[PBEsol] low-cristobalite SiO2(101) (single-silanol coverage: 4.9 nm⁻²), band of the Si-H stretch of SiH bonded to two N and O (one mode per cell) at the reacting site after the step Hf-O-H* + SiH(NMe2)3 → Hf-O-SiH(NMe2)2* + HNMe2 (earlier: HfCl4 binds at O-H and loses Cl as HCl, then H2O replaces the grafted group's Cl with OH, releasing HCl (three times)), 1.6 nm² supercell (remark: such values missed their lab check in r2SCAN+rVV10; the product may have lower forms): harmonic wavenumber = 2158 cm⁻¹
[PBEsol] β-Si3N4(0001) covered with NH2 (6.0 nm⁻²) and NH (6.0 nm⁻²), band of the torsion of NH2 bonded to Hf (mixed with the wag of NH2 bonded to Hf; rock of NH2 bonded to Hf; one mode per cell) at the reacting site after the step N-Hf(NH2)(NEtMe)2* + NH3 → N-Hf(NH2)2(NEtMe)* + HNEtMe (earlier: Hf(NEtMe)4 binds at N-H and loses NEtMe as HNEtMe, then NH3 replaces the grafted group's NEtMe with NH2, releasing HNEtMe), 1.5 nm² supercell (remark: such values missed their lab check in r2SCAN+rVV10; the product may have lower forms; less sure, as it couples to atoms that were held): harmonic wavenumber = 440 cm⁻¹